Calculated properties

With r2SCAN, we obtain for TiCu2P2 [P-3m1, trigonal] a CIE 1976 lightness of 78, an a* value of 0.00, a color parameter b* of -1 and a metric chroma C*_ab of 1.

With r2SCAN, we obtain for Rh3PdGa4 [Pmmm, orthorhombic] a ΔH_f of -0.7 eV/atom.

With r2SCAN, we obtain for TaFeRhAl [F-43m, cubic] a density of states at the Fermi level with spin-orbit coupling of 0.33 per eV per atom and an E_coh with spin-orbit coupling of 5.80 eV/atom.

Calculations on C16H12N4S2 [P-1, triclinic] with r2SCAN+rVV10 yield a minimum hydrogen–nitrogen bond distance d_min of 1.02 Å, a minimum carbon–hydrogen bond distance d_min of 1.08 Å, a minimum carbon–nitrogen bond distance d_min of 1.31 Å, a minimum C–C interatomic distance of 1.36 Å and a minimum carbon–sulfur bond distance d_min of 1.68 Å.